Compound; Symmetry; Case; Method; Remark; Conduction-band effective mass [m₀]
GeSiO4; Cmmm, no. 65; in the unit cell of SnSiO4; PBEsol+U; -; 0.17
W3MoS6Te2; Pm, no. 6; under biaxial strain of +1.5% in the (001) plane, other dimensions fixed; PBE+D3(BJ); -; 0.66
Hf5SiN8; R-3m; -; DFT (PBEsol); -; 0.33
yttrium niobate; P-4m2, no. 115; 6 GPa; revPBE; doubtful; 0.64